Computed values

compound & space group & case & method & result \\
\hline
IrCo5Ni & Cmmm & +3% biaxial strain in the (100) plane & MACE-MPA-0 (machine-learned potential) & ΔE vs. the undeformed cell 16.63 meV/atom; mean biaxial stress (tension positive) 6.823 GPa \\
RuIrNi$_4$Al$_2$C & P4/mmm & +3.6% uniaxial strain along [110], other dimensions held & SevenNet-0 (machine-learned potential) & ΔE vs. the undeformed cell 11.60 meV/atom; longitudinal stress in uniaxial tension (+) or compression (−) 8.429 GPa \\